DFT results

## IrNi₆Fe₃ (space group P2₁/m, no. 11)
DFT (r2SCAN) results
absolute value of the spin moment μS at the Fe site (SOC included): 3.09 μB
absolute value of the spin moment μS at the Ni site (SOC included): 0.83 μB
absolute value of the spin moment μS at the Ir site (SOC included): 0.62 μB
total ms (with SOC): 14.11 μB per formula unit